Simulation summary

Within WC, Cd2S2Se3Zn3 [Imm2, orthorhombic] is found to have a volume per atom of 23.6 Å3/atom.
CaAgBi [P63mc] was studied in DFT-LDA, where its ΔE_f equals -0.65 eV atom⁻¹.
Within DFT (PBEsol), CoFe4Tl5 [P4/mmm, tetragonal] is found to have a ρ_calc of 13.11 g/cm3, an avg. NN distance r_NN of 2.768 Å, a unit-cell edge length a of 3.181 Å, a c of 16.33 Å and an average distance from the Tl site to its 8 nearest neighbors of 2.780 Å.
Within HSE06 hybrid DFT, NNbV [P4/nmm, tetragonal] is found to have a ΔE_f of -0.99 eV atom⁻¹.